{"compound": "ordered Sr0.5Ca0.5ZnSi", "space_group": "P-3m1, No. 164", "method": "r²SCAN", "nearest neighbours (Zn–Si) [Å]": 2.45, "nearest neighbours (Ca–Zn) [Å]": 3.17, "nearest neighbours (Sr–Si) [Å]": 3.33}
{"compound": "Al2CaF8", "space_group": "C2/c, No. 15", "method": "r²SCAN", "nearest neighbours (Al–F) [Å]": 1.72, "nearest neighbours (Ca–F) [Å]": 2.19}